{"compound": "Sn3Ge3P2N6", "space_group": "P-6", "method": "DFT (PBEsol)", "remark": "doubtful: the cell and its end members may not have kept one structure", "energy relative to the composition-weighted average of Sn3Ge3N8 and Sn3Ge3P8 in their P-6 forms [meV atom⁻¹]": 131.7}
{"compound": "Sn3Ge3P5N3", "space_group": "P-6", "method": "DFT (PBEsol)", "remark": "doubtful: the cell and its end members may not have kept one structure", "energy relative to the composition-weighted average of Sn3Ge3N8 and Sn3Ge3P8 in their P-6 forms [meV atom⁻¹]": 250.8}